First-principles data

Formula; Space group; Theory; Remark; Energy of formation [eV per atom]
InIrPt2; No. 123; MACE-MPA-0 (machine-learned potential); -; -0.18
C2Ge5Si5; No. 156; revTPSS; doubtful: it includes the strain energy of another functional's geometry; 0.38
B8FeW; No. 12; DFT-r2SCAN; doubtful: it includes the strain energy of another functional's geometry; -0.07
BaCaZr2O6; Amm2; DFT-r2SCAN; doubtful: it includes the strain energy of another functional's geometry; -3.52